Simulation summary

Formula & Symmetry & Theory & Remark & Excess enthalpy over a mechanical mixture of I41md Ga₂S₃ and I41md Al₂S₃ [meV atom⁻¹] \\
\hline
monoclinic AlGaS₃ & Cc, no. 9 & HSE & doubtful: it includes the strain energy of another functional's geometry & 1.964 \\